Computed values

Formula & Space group & Method & Result \\
\hline
AlLaCa$_{2}$N & P4/mmm & DFT (r2SCAN) & elastic constant C$_{11}$ 95.0 GPa; elastic constant C$_{12}$ 32.2 GPa; elastic constant C$_{13}$ 39.2 GPa; elastic constant C$_{33}$ 125 GPa; elastic constant C$_{44}$ 42.5 GPa; elastic constant C$_{66}$ 37.7 GPa \\
W$_{4}$VTa$_{3}$ & P4/mmm & DFT (r2SCAN) & elastic constant C$_{11}$ 371 GPa; elastic constant C$_{12}$ 196 GPa; elastic constant C$_{13}$ 200 GPa; elastic constant C$_{33}$ 373 GPa; elastic constant C$_{44}$ 51.9 GPa; elastic constant C$_{66}$ 60.3 GPa \\
SnMgSr$_{2}$O$_{5}$ & Cmc2$_{1}$ & DFT (r2SCAN) & elastic constant C$_{44}$ 67.2 GPa; elastic constant C$_{55}$ 37.4 GPa; elastic constant C$_{66}$ 67.6 GPa \\
IrRhSr$_{2}$O$_{6}$ & C2/m & DFT (r2SCAN) & elastic constant C$_{46}$ 7.0 GPa \\
CrRbIO$_{6}$ & C2 & DFT (r2SCAN) & elastic constant C$_{11}$ 183 GPa; elastic constant C$_{12}$ 78.6 GPa; elastic constant C$_{13}$ 20.0 GPa; elastic constant C$_{22}$ 166 GPa; elastic constant C$_{23}$ 19.0 GPa; elastic constant C$_{33}$ 53.8 GPa \\
VBr$_{2}$ & P$\bar{3}$m1 & r2SCAN+U+rVV10 & elastic constant C$_{11}$ 65.9 GPa; elastic constant C$_{12}$ 16.5 GPa; elastic constant C$_{13}$ 10.1 GPa; elastic constant C$_{33}$ 26.5 GPa; elastic constant C$_{44}$ 7.0 GPa; elastic constant C$_{14}$ -3.2 GPa \\
AuHf$_{2}$Sb$_{3}$ & P$\bar{4}$m2 & DFT (r2SCAN) & elastic constant C$_{11}$ 159 GPa; elastic constant C$_{12}$ 89.3 GPa; elastic constant C$_{13}$ 72.2 GPa; elastic constant C$_{33}$ 175 GPa; elastic constant C$_{44}$ 30.5 GPa; elastic constant C$_{66}$ 94.2 GPa \\
C12H8N2O5 & C2/c & r2SCAN+rVV10 & elastic constant C$_{46}$ 1.0 GPa \\